Simulation summary

| Compound | Space group | Theory | Remark | Electron band mass [mₑ] |
|---|---|---|---|---|
| ZnSnO₂ | P4mm | PBE | - | 0.37 |
| Al₃P₂As | Cm | PBE | doubtful | 0.32 |